First-principles data

Formula & Space group & System & Theory & Result \\
\hline
MgZrRh2 & Fm-3m & (210) surface & r²SCAN & vacuum work function 3.64 eV \\
Bi1 Li1 Ni30 O32 & P4/mmm & - & r2SCAN+U & maximum atomic magnetic moment μ$_{max}$ 1.67 Bohr magnetons; magnetization 0.00 T; lowest energy among non-FM spin configurations, referenced to FM -100 meV per magnetic atom \\
Mn1 N4 Ti3 & P4/mmm & - & r²SCAN & heat of formation -1.60 eV atom⁻¹ \\
Al38 N39 V1 & P31m & - & r2SCANh & theoretical bandgap 2.17 eV \\
H6 K2 Li1 Y1 & Fm$\bar{3}$m & - & HSE & theoretical bandgap 3.54 eV \\
Bi1 P9 & P2$_1$/m & - & r²SCAN & cell volume per atom 24.9 Å^3/atom \\
AcAsS & P21/m & - & r²SCAN & elastic shear modulus 40 GPa; Young modulus 100 GPa \\
Ag2Ru2O7 & Imma & - & r²SCAN & theoretical bandgap 0.00 eV \\
C2 Hf1 Ti1 & R$\bar{3}$m & - & GGA-PBEsol & elastic shear modulus 185 GPa; Young modulus 447 GPa \\
Sc2Nb2F13 & P-1 & (001) surface & r²SCAN & ionization energy 4.66 eV \\
Al2 Pb1 S3 & P$\bar{3}$1m & - & r²SCAN & K$_0$ 49 GPa \\
Nb5Cu4Pb5 & Cmmm & - & r2SCAN+U & cell volume per atom 20.4 Å^3/atom \\
Sc2Hf8Sn2N9 & R-3m & - & r²SCAN & K$_0$ 184 GPa \\
Hf1 Hg1 & P2$_1$/m & - & r²SCAN & heat of formation -0.09 eV atom⁻¹ \\
Ag7 Bi8 Cl48 Cs16 Ga1 & Fm$\bar{3}$m & - & HSEsol & cell volume per atom 30.9 Å^3/atom \\
Co1 Li1 P1 & P$\bar{6}$2m & - & r2SCAN+rVV10 & calculated density 4.75 g/cm³; formation energy with respect to competing phases 117 meV/atom; energy of cohesion 3.93 eV atom⁻¹; N(E$_F$) 0.42 per eV per atom \\